[r²SCAN] Al2Ga3InAs6 (space group P1), point defect As_{i}^{×}, supercell of 24 atoms (remark: doubtful): total magnetic moment per cell = 0.111 μB, max. atomic spin moment ms = 0.024 μB
[r²SCAN] CdGa2O4 (space group Ama2), N substituting for O (site 1 of 3), 1 in 24: total magnetic moment per cell = 1 μB, max. atomic spin moment ms = 0.617 μB
[HLE17] scheelite-type BaMoO4 (space group I41/a), Ru substituting for Mo, 1 in 8: total magnetic moment per cell = 2 μB, max. atomic spin moment ms = 1.074 μB
[rVV10] SiSe2 (space group P21/c), Ir substituting for Si (site 2 of 2), 1 in 8 (remark: doubtful): total magnetic moment per cell = 0.124 μB, max. atomic spin moment ms = 0.049 μB
[HSE06] Cu4AgF8 (space group C2/m), point defect V_{Cu}^{×} (site 2 of 2), supercell of 26 atoms: total magnetic moment per cell = 7 μB, max. atomic spin moment ms = 0.844 μB
[r²SCAN] LiNbO3-type TiMgO3, point defect Ba_{Ti}, substituted fraction x = 1/14: total magnetic moment per cell = 2 μB, max. atomic spin moment ms = 0.410 μB
[r²SCAN] Tl5Te2Br (space group I4/mcm), point defect V_{Br}^{×}, supercell of 32 atoms (remark: doubtful): total magnetic moment per cell = 0.199 μB, max. atomic spin moment ms = 0.011 μB
[r²SCAN] ZnWO4 (space group P2/c), As substituting for O (2-fold site), 1 in 16: total magnetic moment per cell = 1 μB, max. atomic spin moment ms = 0.355 μB